Calculated properties

[DFT (PBEsol)] tetragonal HfZr2SnO8 (P-42m, No. 111): Voigt–Reuss–Hill shear modulus = 55.76 GPa, Young's modulus (Voigt–Reuss–Hill average) = 154.7 GPa, elastic stiffness coefficient c11 = 383.2 GPa, elastic stiffness coefficient c12 = 143.9 GPa, elastic stiffness coefficient c13 = 158.4 GPa
[PET-OMAD-S (machine-learned potential)] rhombohedral ordered Hg0.8Zn0.2Se0.2Te0.8 (R3m, No. 160): Voigt–Reuss–Hill shear modulus = 12.80 GPa, Young's modulus (Voigt–Reuss–Hill average) = 34.95 GPa, elastic stiffness coefficient c11 = 63.57 GPa, elastic stiffness coefficient c12 = 33.15 GPa, elastic stiffness coefficient c13 = 30.39 GPa, elastic stiffness coefficient c33 = 73.19 GPa
[DFT (PBEsol)] tetragonal TaVNi2Al2 (P-4m2, No. 115): Voigt–Reuss–Hill shear modulus = 81.75 GPa, Young's modulus (Voigt–Reuss–Hill average) = 210.0 GPa, elastic stiffness coefficient c11 = 272.9 GPa, elastic stiffness coefficient c12 = 110.6 GPa, elastic stiffness coefficient c13 = 104.0 GPa, elastic stiffness coefficient c33 = 279.0 GPa
[MACE-MPA-0 (machine-learned potential)] Sr2GaO3H (I4mm): Voigt–Reuss–Hill shear modulus = 47.03 GPa, Young's modulus (Voigt–Reuss–Hill average) = 118.6 GPa, elastic stiffness coefficient c11 = 147.5 GPa, elastic stiffness coefficient c12 = 65.47 GPa, elastic stiffness coefficient c13 = 53.27 GPa, elastic stiffness coefficient c33 = 113.3 GPa